First-principles data

Within DFT (r2SCAN), Sr$_6$Ge [No. 11] (remark: the magnetic order is undecided) is found to have a magnetic moment per atom of 0.00 μ_B/atom.
Au$_4$ZrO$_4$ [No. 5] was studied in DFT (r2SCAN), where its magnetic moment per atom equals 0.00 μ_B/atom.
TlPr$_2$MnTe$_5$ [No. 1] was studied in DFT (r2SCAN) (remark: 4f moments left out), where its magnetic moment per atom equals 0.00 μ_B/atom.
Y$_4$Co$_3$IO$_{14}$ [No. 166] was studied in r2SCAN+U (remark: the magnetic order is undecided), where its magnetic moment per atom equals 0.09 μ_B/atom.
Within r2SCAN+U, Cu3Be2O5 [P42/mmc] is found to have a magnetic moment per atom of 0.00 μ_B/atom.
Ba$_2$Ni$_2$TeIO$_{12}$ [No. 5] was studied in r2SCAN+U, where its magnetic moment per atom equals 0.17 μ_B/atom.
D022 TaPt$_3$ was studied in DFT (r2SCAN), where its magnetic moment per atom equals 0.00 μ_B/atom.
K$_6$MgSi$_8$ [No. 19] was studied in DFT (r2SCAN), where its magnetic moment per atom equals 0.00 μ_B/atom.
Within DFT (r2SCAN), Hg$_2$Os$_2$O$_7$ [No. 227] is found to have a magnetic moment per atom of 0.00 μ_B/atom.
BaNb2Ni [Amm2] was studied in DFT (r2SCAN), where its magnetic moment per atom equals 0.04 μ_B/atom.
NaNiMn$_{12}$Fe$_3$W$_6$O$_{36}$ [No. 1] was studied in r2SCAN+U, where its magnetic moment per atom equals 0.29 μ_B/atom.
GeSbAsSe$_5$ [No. 2] was studied in r2SCAN+rVV10, where its magnetic moment per atom equals 0.00 μ_B/atom.